Simulation summary

Within rev-vdW-DF2, the band of the C-H stretch of CH2 bonded to C and N (the lower in wavenumber of 2 such; 2 modes per cell) at the reacting site after the step Si-H* + Hf(NEtMe)4 → Si-Hf(NEtMe)3* + HNEtMe on Si(100)-(2×1):H with one H bonded to each Si of every dimer (cell covering 1.2 square nanometres) (remark: the product may have lower forms) is found to have a d_avg of the bonds involved in the stretching mode of 1.111 Å.
The band of the antisymmetric Mo-Cl stretch of Cl bonded to Mo (one mode per cell) at the reacting site after the step O-MoCl4* + H2O + H2O → O-MoCl3(OH)* + HCl + H2O (earlier: MoCl5 binds at O-H and loses Cl as HCl) on SiO₂(101) (α-cristobalite, 4.9 single silanols/nm²) (cell covering 1.6 square nanometres) was studied in rev-vdW-DF2 (remark: the product may have lower forms), where its d_avg of the bonds involved in the stretching mode equals 2.314 Å.
The band of the O-H stretch of hydrogen-bonded OH2 bonded to Hf (3 modes per cell) on hydroxylated m-HfO₂(-111) with 2.3 terminal OH, 2.3 bridging OH and 2.3 adsorbed H₂O per nm² (cell covering 1.3 square nanometres) was studied in PBEsol, where its d_avg of the bonds involved in the stretching mode equals 1.039 Å.
The band of the Si-Si stretch of SiH bonded to two Cl and Si (mixed with the motion of the slab's own bonds; symmetric Si-Cl stretch of Cl bonded to Si; one mode per cell) at the reacting site after the step SiH2Cl2(g) → SiHCl2* + H* (at the two atoms of one dimer (bare Si and bare Si)) on clean Si0.75Ge0.25(001)-2×1 (cell covering 2.4 square nanometres) was studied in PBEsol (remark: the product may have lower forms), where its d_avg of the bonds involved in the stretching mode equals 2.328 Å.
Within rev-vdW-DF2, the band of the O-H stretch of OH bonded to Al (7 modes per cell) on hydroxylated α-Al₂O₃(0001) surface with 5.1 terminal and 5.1 bridging OH groups per nm² (cell covering 1.4 square nanometres) is found to have a d_avg of the bonds involved in the stretching mode of 0.967 Å.
The band of the symmetric N-H stretch of weakly hydrogen-bonded NH2 bonded to Si (2 modes per cell) at the reacting site before the step N-H* + SiMe3Cl → N-SiMe2Cl* + CH4 on β-Si3N4(0001) with 6.0 NH2 and 6.0 NH per nm² (1.5 nm² cell) was studied in HSE06-D3(BJ), where its d_avg of the bonds involved in the stretching mode equals 1.009 Å.
The band of the Mo-Cl stretch of Cl bonded to Mo (mixed with the skeletal bend at Mo bonded to Cl and three O; one mode per cell) at the reacting site after the step O-H* + MoO2Cl2 → O-MoO2Cl* + HCl on germanium (100)-(2×1) surface with one OH group and one hydrogen atom per dimer and the groups lined up on one side of the row (cell covering 1.3 square nanometres) was studied in PBEsol (remark: the product may have lower forms), where its d_avg of the bonds involved in the stretching mode equals 2.309 Å.